B1 NdSb (100) grown on cubic KCl (100) was studied in r²SCAN+rVV10 (remark: this method failed a lab check: work of separation), where its work of separation equals 0.608 J/m^2.
Within r²SCAN+rVV10 with HSE06 band edges, orthorhombic Cs$_{2}$P$_{3}$ (001) deposited on hexagonal AlN (10$\bar{1}$0) is found to have a barrier height for holes going from the film to the substrate of 4.10 eV and a barrier height for electrons going from the substrate to the film of -0.156 eV.
In0.9375Ga0.0625As/In0.8125Al0.1875As0.3125P0.6875 on InP(001) was studied in HSE06 with spin–orbit coupling, where its barrier height for electrons going from the first layer to the second layer equals 0.568 eV, its barrier height for holes going from the first layer to the second layer equals 0.499 eV, its computed band gap of the first layer equals 0.346 eV and its computed band gap of the second layer equals 1.41 eV.
Si(100) [Fd-3m]/BaSnF6(01-12) [R-3], fit 3 was studied in r²SCAN+rVV10 with HSE06 band edges, where its barrier height for holes going from the film to the substrate equals 6.13 eV and its barrier height for electrons going from the substrate to the film equals -0.507 eV.
Within r²SCAN+rVV10, hexagonal WS$_{2}$ (0001) grown on hexagonal MoS$_{2}$ (0001) is found to have a work of separation of 0.368 J/m^2, a minimum interfacial distance of 3.56 Å and an interfacial dipole of -0.0374 eV.
Zr$_{2}$CuAl$_{5}$ (Pbam, orthorhombic) was studied in r2SCAN, where its energy released on reaction with solid magnesium equals 0.09 eV per Mg atom and its first-step mass gain due to Mg uptake equals 9.6 %.
Within r²SCAN+rVV10, orthorhombic NiGe (011) grown on hexagonal BeO (10$\bar{1}$0) (remark: this method failed a lab check: work of separation) is found to have a work of separation of 0.504 J/m^2.
Within r²SCAN+rVV10, cubic AlP (110) grown on rhombohedral Ga$_{2}$O$_{3}$ (01$\bar{1}$2) is found to have a work of separation of 1.28 J/m^2, a minimum interfacial distance of 1.71 Å and an interfacial dipole of 0.850 eV.